Calculated properties

## yavapaiite-type BaGeP$_{2}$O$_{8}$
revTPSS results
remark: doubtful: it includes the strain energy of another functional's geometry
energy of formation: -2.34 eV per atom

## Ruddlesden-Popper Ba$_{2}$RuO$_{4}$
MN15-L results
density of states within about 0.2 eV of the Fermi level: 0.539 states/eV per atom

## Ir1 Li1 Pb1 Zr1 (F$\bar{4}$3m, No. 216)
PET-OMat-S (machine-learned potential) results
shear modulus (Hill average): 56.07 GPa
Young's modulus (Hill average): 146.2 GPa
elastic constant C11: 169.9 GPa
elastic constant C12: 101.3 GPa
elastic constant C44: 77.94 GPa
Poisson's ratio (Hill average): 0.304

## Ba2 Ge3 Rh2 Si3 (C2, No. 5)
DFT-PBEsol results
volume: 19.7 Å³ per atom

## Au2 Br6 Ru1 (R$\bar{3}$, No. 148), on the lattice of Ag2RuBr6
PBEsol+DMFT results
largest lasting moment of a d shell in the paramagnet: 0.166 μB
largest instantaneous moment of a d shell: 1.260 μB
mass enhancement of the quasiparticles: 1.036

## Sr2AuO2Br (R-3m)
DFT (LDA) results
remark: doubtful
hole mass (harmonic mean over directions): 5.710 m_e

## In4GaAsSb4 (Imm2)
DFT-PBEsol results
shear modulus (Hill average): 22.70 GPa
Young's modulus (Hill average): 58.54 GPa
Poisson's ratio (Hill average): 0.289
Vickers hardness (empirical estimate): 3.427 GPa
longitudinal speed of sound in a polycrystal: 3.682 km/s
transverse speed of sound in a polycrystal: 2.004 km/s

## Au3 Mg4 Nb2 Pd3 (I4/mmm, No. 139)
hybrid DFT (HSE06) results
volume: 16.5 Å³ per atom

## La1 Rb1 Se2 (P$\bar{3}$m1, No. 164)
PET-OMAD-S (machine-learned potential) results
remark: without LO-TO splitting
top optical phonon: 145 cm⁻¹

## Ga4 Hg1 P4 Te1 (R3m, No. 160), -3.6% biaxial strain in the (0001) plane
DFT-PBEsol results
remark: without LO-TO splitting
top optical phonon: 375 cm⁻¹

## RuCoAl (Cmcm), +0.8% biaxial strain in the (001) plane
DFT (r2SCAN) results
density of states within about 0.2 eV of the Fermi level: 0.614 states/eV per atom
spin polarisation near the Fermi level: -43.80 %
largest spin moment on one atom: 2.120 μB
energy relative to the unstrained cell: 1.794 meV/atom
mean in-plane stress, positive in tension: 2.871 GPa

## Nb2 Pd1 Si2 (Immm, No. 71)
DFT (LDA) results
volume: 14.8 Å³ per atom

## Ag1 Mo1 Pt2 (P4/mmm, No. 123)
SevenNet-l3i5 (machine-learned potential) results
volume: 16.3 Å³ per atom

## TiRuNiAl (F-43m), on the lattice of TiRuRhAl
DFT-PBEsol results
calculated band gap: 0.00 eV

## C2 Cr1 Ti1 (R3m, No. 160), on the lattice of TiMoC2
r2SCAN+rVV10 results
density of states within about 0.2 eV of the Fermi level: 0.086 states/eV per atom

## Sn2 Zr1 (I4/mcm, No. 140), on the lattice of NbSn2
hybrid DFT (HSE06) results
density of states within about 0.2 eV of the Fermi level: 0.588 states/eV per atom

## LuCuO2 (P63/mmc)
r2SCAN+D3(BJ)-ATM results
static permittivity: 10.4

## Ge1 Mo1 Si1 (C2/m, No. 12)
DFT (r2SCAN) results
resistivity at 300 K: 19.1 μΩ cm

## Ni1 Ta1 Zn1 (P6$_{3}$/mmc, No. 194)
DFT-PBEsol results
resistivity at 300 K: 33.0 μΩ cm

## Al1 Cu1 Lu1 (P6$_{3}$/mmc, No. 194)
hybrid DFT (HSE06) results
energy of formation: -0.41 eV per atom

## B3 beryllium telluride, +2.4% biaxial strain in the (110) plane
PET-OMAD-S (machine-learned potential) results
volume: 23.0 Å³ per atom

## Pb6 S5 (C2/m, No. 12)
PET-OMAD-S (machine-learned potential) results
shear modulus (Hill average): 18.24 GPa
Young's modulus (Hill average): 47.85 GPa
Poisson's ratio (Hill average): 0.312
longitudinal speed of sound in a polycrystal: 2.902 km/s
transverse speed of sound in a polycrystal: 1.518 km/s
elastic Debye temperature: 169.0 K

## Cd3 Pb1 S2 Se2 (C2, No. 5)
DFT (r2SCAN) results
static permittivity: 11.1

## Ca4CoCuAg2N2 (I4/mmm)
BEEF-vdW results
energy of formation: -0.43 eV per atom